Formula; Space group; Case; Theory; CBM depth below vacuum [eV]
InGeTe3 (10-17); R-3; Te termination above Te (out of GeTe), Ge (out of GeTe), In, Te and Te, from the bulk band edges; r²SCAN+rVV10; 4.6